- Fe2HfSi2 in Pbcm, (010) surface, 3.5 Å film: vdW-DF-C09 (remark: doubtful: it includes the strain energy of another functional's geometry) surface energy per unit area 2.93 J/m²
- Sn6Te3Se2 in C2/m: DFT-r2SCAN (remark: doubtful: the cell and its end members may not have kept one structure) E_mix (ref. Sn6Se5 and Sn6Te5, both C2/m) -8.691 meV atom⁻¹